Within r²SCAN, Ce2CrIrP2O2 in P-4m2 is found to have a states at the Fermi level of 0.69 per eV per atom.
Within r²SCAN, Ta4Nb4Pd in I4/mmm is found to have a states at the Fermi level of 0.75 per eV per atom.
Within r²SCAN, LaIrPtAl5 in Imm2 is found to have a states at the Fermi level of 0.31 per eV per atom.
Within r2SCAN+rVV10, Cs4UNp3Se8 in R-3m is found to have a states at the Fermi level of 0.042 per eV per atom.
GeTe in R-3m was studied in r2SCAN+rVV10, where its states at the Fermi level equals 0.055 per eV per atom.
Within r²SCAN, CaGa in Cmcm is found to have a states at the Fermi level of 0.44 per eV per atom.
Zr2RhGe2 in C2/m was studied in r²SCAN, where its states at the Fermi level equals 0.42 per eV per atom.
Within r²SCAN, Cr2Pd4Au3 in C2/m is found to have a states at the Fermi level of 0.53 per eV per atom.
Within r²SCAN, Hf2AuZn in P4/mmm is found to have a states at the Fermi level of 0.60 per eV per atom.
GdRh3B2 in P6/mmm was studied in r²SCAN, where its states at the Fermi level equals 0.50 per eV per atom.
TiTa5 in P21/m was studied in r²SCAN, where its states at the Fermi level equals 1.41 per eV per atom.
La6RhIr2Au in R3 was studied in r²SCAN, where its states at the Fermi level equals 0.65 per eV per atom.
Within r²SCAN, YMg2Si2 in P4/mmm is found to have a states at the Fermi level of 0.31 per eV per atom.
RuRhPt6 in C2/m was studied in r²SCAN, where its states at the Fermi level equals 1.31 per eV per atom.
Within r²SCAN, Co19Ge12 in P1 is found to have a states at the Fermi level of 0.47 per eV per atom.
MgZr5Co6 in Immm was studied in r²SCAN, where its states at the Fermi level equals 0.38 per eV per atom.
Within r²SCAN, Ti2Pt3Cu4 in C2/m is found to have a states at the Fermi level of 0.40 per eV per atom.
Within r2SCAN+rVV10, Ca7Sb3N2 in I4/mmm is found to have a states at the Fermi level of 0.27 per eV per atom.
Within r²SCAN, Sr2Pd6BiP in Pmmn is found to have a states at the Fermi level of 0.27 per eV per atom.
BaCuAgAs2 in I-4m2 was studied in r²SCAN, where its states at the Fermi level equals 0.32 per eV per atom.
Sr2Rh2Ge in Fdd2 was studied in r²SCAN, where its states at the Fermi level equals 0.42 per eV per atom.
Within r²SCAN, FeRuPtGa in F-43m is found to have a states at the Fermi level of 0.37 per eV per atom.
Sc4PtCu3 in P4/mmm was studied in r²SCAN, where its states at the Fermi level equals 0.66 per eV per atom.
Within r2SCAN+rVV10, La8GeSe3S4 in R-3m is found to have a states at the Fermi level of 0.46 per eV per atom.